Computed values

compound	space group	functional	lattice constant a [Å]	lattice constant b [Å]	lattice constant c [Å]
Mg2AgF5	Cmcm	hybrid DFT (HSE06)	3.897	10.31	10.10